Task: estimate the r2SCAN meta-GGA result for a sheet of Al4Se3S.
Answer: ionization energy 6.10 eV